Within PBEsol on r2SCAN+rVV10 geometries, a (001)-stacked superlattice of perovskite-structured SrTiO3 and SrHfO3 (1 and 1 cation planes in turn, stress-free, space group Pc, pseudocubic axes a ≤ b) (remark: not checked against measurements; its symmetry isn't settled) is found to have a mean Born effective charge of Hf along a of 5.76 e, a mean Born effective charge of Hf along b of 5.76 e, a mean Born effective charge of Hf along c of 6.47 e, a mean Born effective charge of O along a of -2.84 e, a mean Born effective charge of O along b of -2.84 e and a mean Born effective charge of O along c of -2.96 e.

Within PBEsol on r2SCAN+rVV10 geometries, a (111)-stacked superlattice of perovskite-structured SrTiO3 and SrHfO3 (layers 3 and 1 cation planes thick, unstressed P-1 cell, pseudo-cubic axes ordered a ≤ b ≤ c) (remark: not checked against measurements) is found to have a mean Born effective charge of Hf along a of 6.60 e, a mean Born effective charge of Hf along b of 6.61 e, a mean Born effective charge of Hf along c of 6.65 e, a mean Born effective charge of O along a of -3.12 e, a mean Born effective charge of O along b of -3.10 e and a mean Born effective charge of O along c of -3.14 e.

Ba-alloyed SrHfO3 perovskite with 6 Ba on the Sr sublattice per 8 formula units (one quasi-random supercell, stress: none, space group: P2/m, pseudocubic axes: a ≤ b ≤ c) was studied in PBEsol on r2SCAN+rVV10 geometries (remark: not checked against measurements; its symmetry isn't settled), where its mean Born effective charge of Hf along a equals 5.83 e, its mean Born effective charge of Hf along b equals 5.83 e, its mean Born effective charge of Hf along c equals 5.85 e, its mean Born effective charge of O along a equals -2.84 e, its mean Born effective charge of O along b equals -2.84 e and its mean Born effective charge of O along c equals -2.87 e.

Within PBEsol on r2SCAN+rVV10 geometries, a (001) superlattice of anatase TiO2 and HfO2 (2 and 2 cation planes in turn, stress-free, space group P21/m, the ideal anatase cell's axes a ≤ b) (remark: not checked against measurements) is found to have a mean Born effective charge of Hf along a of 5.17 e, a mean Born effective charge of Hf along b of 5.12 e, a mean Born effective charge of Hf along c of 5.53 e, a mean Born effective charge of Ti along a of 6.15 e, a mean Born effective charge of Ti along b of 5.83 e and a mean Born effective charge of Ti along c of 4.84 e.

Within PBEsol on r2SCAN+rVV10 geometries, Hf-alloyed BaTiO3 perovskite with 5 Hf on the Ti sublattice per 8 formula units (one quasi-random cell, stress-free, space group Amm2, pseudocubic axes a ≤ b ≤ c) (remark: not checked against measurements) is found to have a mean Born effective charge of Hf along a of 6.31 e, a mean Born effective charge of Hf along b of 6.03 e, a mean Born effective charge of Hf along c of 6.03 e, a mean Born effective charge of O along a of -2.98 e, a mean Born effective charge of O along b of -2.87 e and a mean Born effective charge of O along c of -2.87 e.